Simulation summary

With r²SCAN + spin-orbit coupling, we obtain for Sc6Mg2Fe (Amm2, #38) a μ_orb of Fe (spins ∥ b) of 0.042 μB and an orbital moment per Fe atom (M ∥ c) of 0.041 μB.